Calculated properties

Task: estimate the DFT (LDA) result for BaHTeI [P63mc] (remark: doubtful: it relaxed to a cell whose proportions differ from the given one's by over 8%; without LO-TO splitting).
Answer: highest zone-center phonon frequency 1988 cm⁻¹

Task: estimate the hybrid DFT (HSE06) result for RbKSc2P2O [I4mm] (remark: doubtful: it includes the strain energy of another functional's geometry).
Answer: formation energy -1.6 eV per atom